Relaxed structures from a DFT study of interstitial Na at the Zn core of the 30° Shockley partial in ZnTe (F-43m)

They can include metastable forms and reference structures, such as a clean host or a free molecule. Learned potentials proposed many of the starting structures, and made any amorphous part.

The defect in the dipole's cell (NaTe288Zn288, charge +1), relaxed in r2SCAN:
577
Lattice="23.1802 -21.2111 1.0321 21.8721 21.2111 -1.1864 0 0 17.2967" pbc="T T T"
Te 11.875 10.1 -0.56
Zn 14.38 10.977 -0.454
Zn 29.387 11.078 -0.526
Te 14.407 13.654 -0.451
Te 29.39 13.695 -0.493
Te 16.927 6.582 -0.386
Zn 26.919 7.535 -0.401
Te 19.407 10.124 -0.382
Te 26.907 10.163 -0.428
Zn 21.901 11.018 -0.377
Te 21.917 13.665 -0.358
Zn 16.922 14.525 -0.375
Zn 24.416 14.567 -0.387
Zn 24.511 3.984 -0.253
Te 24.452 6.62 -0.342
Zn 19.418 7.47 -0.347
Te 24.455 17.207 -0.317
Zn 19.501 18.087 -0.277
Te 22.052 3.078 -0.232
Zn 22.234 0.438 -0.058
Te 19.776 -0.455 -0.042
Te 27.278 -0.469 -0.025
Zn 14.735 0.339 0.004
Zn 29.687 0.501 -0.045
Te 24.946 -3.98 0.131
Zn 19.902 -3.097 0.113
Te 17.431 -3.984 0.172
Zn 27.439 -3.132 0.168
Te 30.054 -7.505 0.295
Te 32.573 -3.922 0.294
Te 15.011 -7.515 0.35
Zn 32.56 -6.634 0.382
Zn 12.474 -3.08 0.352
Zn 10.016 -6.625 0.586
Te 10.001 -4.024 0.639
Zn 35.119 -3.18 0.648
Te 40.156 -4.022 0.726
Zn 5.088 -3.091 0.806
Te 42.802 -0.463 0.886
Te 5.174 -0.445 0.927
Zn 40.348 0.456 0.935
Te 35.369 -0.463 0.966
Zn 2.73 0.454 1.023
Te 40.546 3.096 1.164
Zn 5.518 3.964 1.277
Zn 35.706 4.126 1.353
Te 35.683 6.723 1.408
Zn 8.107 7.449 1.488
Te 10.689 2.967 1.568
Zn 30.65 7.589 1.617
Te 30.654 10.201 1.615
Te 33.213 3.252 1.715
Zn 13.171 3.889 1.724
Te 13.151 6.565 1.678
Te 15.645 10.115 1.72
Zn 25.648 11.046 1.74
Zn 28.152 14.586 1.683
Te 20.698 6.605 1.825
Te 28.195 6.646 1.751
Zn 15.649 7.448 1.761
Zn 23.179 7.501 1.816
Te 23.161 10.142 1.784
Zn 18.146 10.996 1.775
Te 18.169 13.655 1.789
Te 25.657 13.681 1.763
Zn 20.675 14.545 1.808
Te 18.287 3.068 1.885
Te 25.788 3.083 1.915
Zn 20.762 3.958 1.911
Zn 28.222 4.024 1.851
Te 20.723 17.196 1.876
Zn 23.234 18.104 1.857
Zn 11.17 0.295 1.981
Te 23.516 -0.456 2.117
Zn 18.502 0.427 2.106
Zn 25.971 0.449 2.107
Te 16.055 -0.474 2.173
Te 31.051 -0.429 2.2
Te 26.152 -18.108 2.279
Zn 21.191 -17.209 2.299
Te 21.179 -3.979 2.284
Zn 16.169 -3.108 2.339
Zn 23.659 -3.103 2.276
Zn 33.395 0.679 2.258
Te 21.252 -14.566 2.384
Te 28.753 -14.585 2.406
Zn 23.764 -13.684 2.371
Te 23.778 -11.032 2.397
Zn 26.285 -10.164 2.421
Zn 18.79 -10.134 2.431
Te 18.755 -7.5 2.411
Te 26.274 -7.503 2.389
Zn 28.778 -6.652 2.445
Zn 21.244 -6.622 2.367
Te 28.742 -3.973 2.356
Zn 31.247 -3.137 2.423
Zn 16.322 -13.635 2.474
Te 31.3 -11.081 2.513
Te 16.293 -11.015 2.509
Zn 13.758 -6.643 2.527
Te 13.718 -4.03 2.481
Zn 33.806 -10.214 2.616
Te 33.819 -7.523 2.566
Zn 11.282 -10.137 2.675
Te 11.268 -7.526 2.719
Zn 36.339 -6.695 2.742
Te 36.391 -4.012 2.809
Zn 8.806 -3.101 2.844
Te 6.302 -3.999 2.943
Zn 38.93 -3.148 2.898
Te 8.858 -0.479 3.082
Te 39.111 -0.478 3.096
Zn 6.437 0.475 3.082
Zn 36.731 0.545 3.128
Zn 44.063 0.452 3.064
Te 1.466 -0.452 3.168
Te 6.776 3.103 3.443
Zn 39.389 4.034 3.351
Te 36.876 3.151 3.474
Zn 9.367 3.909 3.643
Zn 34.431 7.601 3.592
Te 9.352 6.58 3.675
Zn 31.847 4.177 3.85
Te 31.922 6.76 3.77
Zn 11.872 7.424 3.822
Te 11.879 10.111 3.767
Zn 29.389 11.077 3.793
Te 29.39 13.695 3.829
Te 14.508 3.044 3.942
Te 16.931 6.591 3.941
Zn 26.922 7.533 3.918
Te 19.408 10.128 3.941
Te 26.908 10.162 3.892
Zn 14.385 10.979 3.876
Zn 21.903 11.02 3.947
Te 14.412 13.653 3.878
Zn 24.417 14.568 3.935
Te 29.481 3.116 4.016
Zn 16.992 3.935 4.027
Te 24.453 6.619 3.978
Zn 19.422 7.475 3.979
Te 21.917 13.666 3.965
Zn 16.926 14.523 3.953
Te 24.455 17.209 4.003
Te 22.051 3.078 4.088
Zn 24.512 3.982 4.067
Zn 19.505 18.085 4.052
Te 12.355 -0.501 4.31
Te 19.785 -0.456 4.279
Te 27.235 -0.461 4.292
Zn 14.788 0.418 4.323
Zn 22.243 0.438 4.264
Zn 29.653 0.495 4.299
Zn 24.927 -17.219 4.447
Zn 19.909 -3.097 4.438
Te 22.401 -18.112 4.453
Te 24.997 -14.568 4.529
Te 22.505 -7.502 4.533
Zn 24.999 -6.635 4.54
Te 17.441 -3.989 4.501
Te 24.94 -3.981 4.455
Zn 27.427 -3.116 4.49
Te 17.531 -14.549 4.622
Zn 20.037 -13.664 4.557
Zn 27.52 -13.706 4.57
Te 20.031 -11.025 4.587
Te 27.538 -11.042 4.589
Zn 22.531 -10.149 4.559
Te 30.055 -7.515 4.622
Zn 17.498 -6.621 4.577
Te 32.575 -3.938 4.621
Zn 12.456 -3.108 4.633
Zn 30.055 -10.2 4.669
Zn 15.044 -10.137 4.685
Te 15.017 -7.518 4.68
Zn 32.56 -6.643 4.707
Te 12.541 -11 4.82
Zn 10.02 -6.642 4.904
Te 10.002 -4.033 4.977
Zn 35.105 -3.15 4.952
Te 40.162 -4.025 5.057
Zn 5.089 -3.092 5.123
Te 42.819 -0.467 5.222
Te 5.181 -0.446 5.233
Te 35.292 -0.428 5.192
Zn 2.735 0.456 5.338
Zn 40.373 0.457 5.276
Zn 10.043 0.295 5.405
Te 40.561 3.097 5.498
Zn 5.534 3.96 5.617
Zn 35.697 4.124 5.658
Te 35.681 6.725 5.727
Te 10.586 2.958 5.811
Zn 8.117 7.432 5.847
Zn 33.125 0.766 5.89
Zn 30.642 7.613 5.948
Te 30.649 10.221 5.947
Te 33.183 3.316 5.954
Te 13.127 6.511 6.003
Te 15.639 10.095 6.046
Zn 28.143 14.58 6.008
Zn 13.135 3.806 6.058
Te 20.701 6.606 6.148
Te 28.19 6.657 6.078
Zn 15.624 7.421 6.088
Zn 23.181 7.5 6.138
Te 23.161 10.141 6.107
Zn 18.141 10.984 6.101
Zn 25.647 11.043 6.062
Te 18.169 13.646 6.115
Te 25.651 13.676 6.086
Zn 20.676 14.54 6.134
Te 18.293 3.069 6.213
Te 25.777 3.087 6.243
Zn 20.767 3.959 6.235
Zn 28.209 4.033 6.163
Te 20.728 17.192 6.203
Zn 23.241 18.101 6.183
Te 23.509 -0.454 6.448
Zn 18.506 0.426 6.42
Zn 25.964 0.451 6.435
Te 16.059 -0.467 6.487
Te 30.962 -0.45 6.48
Te 26.161 -18.108 6.602
Zn 21.199 -17.207 6.629
Te 21.179 -3.978 6.611
Zn 16.158 -3.104 6.649
Zn 23.658 -3.101 6.601
Te 21.256 -14.565 6.709
Te 28.759 -14.589 6.738
Zn 23.766 -13.682 6.695
Te 23.777 -11.031 6.721
Zn 26.283 -10.164 6.744
Te 18.756 -7.5 6.739
Te 26.27 -7.505 6.711
Zn 21.244 -6.622 6.692
Te 28.732 -3.978 6.675
Zn 31.236 -3.14 6.732
Zn 16.319 -13.634 6.799
Te 31.303 -11.091 6.848
Te 16.295 -11.014 6.835
Zn 18.791 -10.133 6.756
Zn 28.773 -6.651 6.764
Zn 13.756 -6.623 6.842
Te 13.703 -4.011 6.798
Zn 33.805 -10.21 6.944
Te 33.82 -7.52 6.892
Zn 11.28 -10.125 7.002
Te 11.269 -7.513 7.048
Zn 36.336 -6.676 7.059
Te 36.383 -3.99 7.116
Zn 8.766 -3.065 7.148
Zn 38.925 -3.134 7.216
Te 6.284 -4.01 7.266
Te 39.061 -0.464 7.396
Zn 6.474 0.385 7.404
Zn 36.643 0.529 7.418
Zn 44.083 0.45 7.393
Te 1.485 -0.455 7.493
Te 8.868 -0.513 7.542
Zn 39.366 4.025 7.67
Te 6.76 3.049 7.78
Te 36.85 3.137 7.783
Zn 34.429 7.6 7.911
Zn 9.353 3.775 7.987
Te 9.361 6.498 8.016
Zn 31.869 4.161 8.123
Te 31.922 6.755 8.088
Zn 11.86 7.41 8.139
Te 11.876 10.099 8.087
Zn 29.384 11.087 8.123
Zn 26.916 7.541 8.24
Te 26.905 10.169 8.218
Zn 14.38 10.978 8.193
Te 14.408 13.654 8.193
Te 29.389 13.703 8.155
Te 14.495 3.006 8.27
Te 29.485 3.133 8.328
Zn 16.968 3.922 8.344
Te 16.929 6.582 8.263
Te 24.449 6.623 8.304
Zn 19.42 7.469 8.302
Te 19.409 10.123 8.267
Zn 21.904 11.016 8.272
Te 21.918 13.664 8.292
Zn 16.922 14.525 8.273
Zn 24.418 14.565 8.261
Te 24.456 17.206 8.332
Te 22.045 3.078 8.415
Zn 24.503 3.986 8.39
Zn 19.501 18.086 8.371
Te 12.339 -0.551 8.504
Te 19.769 -0.456 8.605
Te 27.248 -0.455 8.617
Zn 22.226 0.438 8.587
Zn 29.667 0.52 8.604
Zn 14.737 0.339 8.653
Te 22.409 -18.113 8.78
Zn 24.932 -17.22 8.769
Te 17.43 -3.982 8.821
Te 24.942 -3.979 8.779
Zn 19.901 -3.097 8.761
Zn 27.429 -3.112 8.81
Te 17.526 -14.556 8.943
Te 24.997 -14.567 8.853
Zn 20.032 -13.669 8.88
Zn 27.516 -13.7 8.892
Te 20.031 -11.029 8.912
Te 27.537 -11.037 8.912
Zn 22.531 -10.15 8.884
Te 22.506 -7.503 8.858
Te 30.054 -7.505 8.943
Zn 17.493 -6.615 8.901
Zn 25 -6.635 8.864
Te 32.577 -3.927 8.938
Zn 30.051 -10.184 8.988
Zn 15.042 -10.13 9.007
Te 15.011 -7.51 8.999
Zn 32.56 -6.632 9.03
Zn 12.474 -3.078 9.001
Te 12.541 -11 9.142
Zn 10.017 -6.622 9.235
Te 10.001 -4.021 9.288
Zn 35.114 -3.154 9.28
Te 40.158 -4.022 9.372
Zn 5.09 -3.093 9.455
Te 35.351 -0.453 9.548
Te 42.805 -0.465 9.533
Te 5.175 -0.447 9.577
Zn 40.351 0.453 9.576
Zn 2.732 0.453 9.675
Te 40.552 3.093 9.814
Zn 5.519 3.963 9.926
Zn 35.696 4.118 9.972
Te 35.681 6.72 10.047
Zn 8.107 7.449 10.136
Zn 33.182 0.751 10.174
Te 10.689 2.967 10.217
Te 33.183 3.306 10.25
Te 13.152 6.565 10.326
Zn 30.642 7.612 10.259
Te 30.649 10.221 10.27
Zn 28.153 14.585 10.336
Zn 13.171 3.89 10.373
Te 28.188 6.665 10.399
Zn 15.649 7.448 10.409
Te 15.645 10.116 10.368
Te 23.163 10.142 10.434
Zn 18.147 10.996 10.423
Zn 25.65 11.046 10.39
Te 18.168 13.655 10.437
Te 25.658 13.681 10.414
Te 18.288 3.068 10.536
Zn 28.199 4.044 10.464
Te 20.7 6.605 10.475
Zn 23.181 7.5 10.466
Zn 20.675 14.545 10.457
Te 20.722 17.196 10.526
Zn 23.233 18.103 10.506
Zn 11.171 0.296 10.631
Te 25.773 3.089 10.562
Zn 20.763 3.958 10.562
Zn 25.947 0.453 10.74
Te 16.056 -0.473 10.823
Te 23.499 -0.456 10.765
Te 30.997 -0.436 10.798
Zn 18.503 0.428 10.757
Te 26.153 -18.109 10.93
Te 21.176 -3.98 10.932
Zn 23.655 -3.102 10.922
Zn 21.193 -17.21 10.95
Te 21.253 -14.567 11.033
Zn 23.765 -13.684 11.02
Te 23.777 -11.033 11.046
Te 26.271 -7.505 11.036
Zn 21.242 -6.623 11.015
Te 28.736 -3.976 10.997
Zn 16.17 -3.106 10.988
Zn 31.239 -3.137 11.05
Te 28.753 -14.586 11.055
Zn 16.317 -13.636 11.118
Zn 26.284 -10.165 11.069
Zn 18.789 -10.135 11.078
Te 18.755 -7.501 11.059
Zn 28.775 -6.653 11.09
Te 13.719 -4.027 11.131
Te 31.3 -11.082 11.16
Te 16.293 -11.015 11.156
Te 33.822 -7.527 11.21
Zn 13.759 -6.64 11.176
Zn 33.807 -10.217 11.263
Zn 11.281 -10.131 11.324
Te 11.269 -7.52 11.369
Zn 36.34 -6.69 11.383
Te 36.392 -4.009 11.439
Zn 8.807 -3.101 11.494
Zn 38.932 -3.143 11.54
Te 6.303 -4 11.594
Te 8.859 -0.479 11.731
Te 39.096 -0.476 11.727
Zn 44.059 0.45 11.715
Zn 6.438 0.474 11.732
Zn 36.682 0.496 11.722
Te 1.463 -0.453 11.818
Zn 39.364 4.02 11.989
Te 6.776 3.102 12.092
Te 36.855 3.114 12.092
Zn 34.435 7.597 12.228
Zn 9.367 3.909 12.291
Te 9.352 6.58 12.323
Zn 31.845 4.177 12.389
Te 31.924 6.76 12.405
Te 11.879 10.111 12.416
Zn 11.872 7.424 12.47
Te 26.908 10.165 12.546
Zn 14.384 10.982 12.523
Zn 29.391 11.075 12.453
Te 14.41 13.657 12.524
Te 29.391 13.694 12.485
Te 14.509 3.044 12.591
Te 29.469 3.148 12.637
Te 16.931 6.592 12.59
Te 24.455 6.621 12.632
Zn 19.422 7.476 12.628
Zn 26.923 7.536 12.57
Te 19.408 10.128 12.59
Zn 21.903 11.02 12.596
Te 21.917 13.666 12.614
Zn 16.924 14.525 12.601
Zn 24.416 14.568 12.585
Te 22.053 3.078 12.742
Zn 16.992 3.936 12.677
Zn 24.514 3.983 12.719
Te 24.454 17.208 12.652
Zn 19.501 18.086 12.699
Te 19.786 -0.456 12.932
Te 27.219 -0.463 12.925
Zn 22.244 0.439 12.919
Zn 29.607 0.539 12.859
Te 12.355 -0.501 12.96
Zn 14.789 0.418 12.973
Te 22.399 -18.114 13.105
Zn 24.925 -17.221 13.098
Te 17.441 -3.99 13.15
Te 24.939 -3.982 13.101
Zn 19.909 -3.098 13.088
Zn 27.428 -3.12 13.129
Te 24.996 -14.569 13.179
Zn 20.029 -13.67 13.203
Zn 27.519 -13.707 13.219
Te 20.028 -11.03 13.235
Te 27.537 -11.043 13.237
Zn 22.528 -10.152 13.207
Te 22.503 -7.504 13.182
Zn 17.498 -6.622 13.226
Zn 24.997 -6.637 13.187
Te 17.523 -14.56 13.264
Zn 30.055 -10.202 13.316
Zn 15.044 -10.139 13.332
Te 15.017 -7.52 13.328
Te 30.055 -7.518 13.267
Zn 32.561 -6.65 13.349
Te 32.579 -3.945 13.252
Zn 12.457 -3.107 13.283
Te 12.541 -11.004 13.467
Zn 10.021 -6.641 13.555
Te 10.003 -4.033 13.627
Zn 35.114 -3.171 13.591
Te 40.157 -4.023 13.703
Zn 5.089 -3.092 13.773
Te 35.328 -0.457 13.847
Te 42.802 -0.465 13.869
Te 5.179 -0.447 13.883
Zn 40.35 0.453 13.914
Zn 2.733 0.455 13.987
Zn 33.042 0.689 13.978
Zn 10.043 0.295 14.055
Te 40.542 3.094 14.142
Zn 5.533 3.96 14.266
Zn 35.692 4.091 14.267
Te 35.673 6.696 14.364
Te 10.586 2.958 14.459
Te 33.164 3.244 14.512
Zn 8.116 7.432 14.495
Zn 30.657 7.585 14.597
Te 30.657 10.199 14.601
Zn 13.134 3.806 14.706
Te 13.126 6.512 14.652
Te 28.197 6.655 14.733
Zn 15.623 7.423 14.736
Te 15.637 10.097 14.693
Zn 18.139 10.986 14.749
Zn 25.646 11.042 14.714
Te 25.651 13.675 14.737
Zn 28.142 14.58 14.66
Zn 28.221 4.034 14.806
Te 20.701 6.606 14.798
Zn 23.181 7.5 14.789
Te 23.16 10.141 14.757
Te 18.167 13.647 14.763
Zn 20.674 14.541 14.782
Zn 23.238 18.102 14.831
Te 18.294 3.069 14.863
Te 25.791 3.085 14.897
Zn 20.768 3.96 14.886
Te 20.725 17.194 14.851
Te 30.951 -0.47 15.033
Te 16.06 -0.467 15.137
Te 23.522 -0.454 15.101
Zn 18.506 0.426 15.071
Zn 25.979 0.451 15.084
Zn 23.661 -3.102 15.25
Te 26.16 -18.109 15.251
Zn 21.186 -17.211 15.276
Zn 23.761 -13.685 15.343
Zn 21.243 -6.623 15.341
Te 21.181 -3.979 15.26
Te 28.731 -3.985 15.319
Zn 16.158 -3.105 15.298
Te 21.249 -14.568 15.357
Te 28.758 -14.589 15.386
Zn 16.312 -13.647 15.44
Te 23.775 -11.034 15.369
Zn 26.281 -10.167 15.391
Zn 18.787 -10.139 15.404
Te 18.755 -7.504 15.387
Te 26.268 -7.507 15.359
Zn 28.772 -6.661 15.41
Te 13.704 -4.013 15.447
Zn 31.241 -3.178 15.365
Te 31.302 -11.091 15.496
Te 16.291 -11.025 15.482
Te 33.818 -7.52 15.54
Zn 13.756 -6.626 15.491
Zn 33.804 -10.211 15.592
Zn 11.282 -10.131 15.649
Te 11.269 -7.519 15.697
Zn 36.336 -6.683 15.71
Te 36.381 -3.995 15.77
Zn 8.765 -3.065 15.797
Te 6.284 -4.011 15.916
Zn 38.922 -3.141 15.866
Zn 44.075 0.45 16.038
Te 1.478 -0.453 16.14
Te 39.05 -0.467 16.053
Zn 6.474 0.386 16.052
Zn 36.642 0.537 16.065
Te 8.868 -0.513 16.191
Zn 39.357 4.023 16.317
Te 6.76 3.049 16.428
Te 36.821 3.142 16.433
Zn 9.353 3.775 16.636
Zn 34.453 7.589 16.553
Te 9.361 6.499 16.665
Te 31.953 6.711 16.743
Na 32.996 1.055 16.803
Zn 31.894 4.127 16.782
Zn 11.86 7.411 16.787
Te 14.493 3.005 16.918
Te 29.508 3.113 16.983
Zn 16.966 3.922 16.992
Te 12.338 -0.553 17.152
Te 22.402 -18.113 17.425
Zn 24.928 -17.22 17.416
Te 24.995 -14.567 17.5
Zn 20.028 -13.671 17.528
Zn 27.515 -13.701 17.54
Zn 22.529 -10.152 17.532
Te 22.507 -7.504 17.506
Zn 17.492 -6.617 17.549
Zn 25.002 -6.637 17.513
Te 17.519 -14.559 17.591
Te 20.028 -11.031 17.56
Te 27.536 -11.037 17.56
Zn 30.051 -10.185 17.636
Zn 15.043 -10.136 17.654
Te 12.543 -11.012 17.789
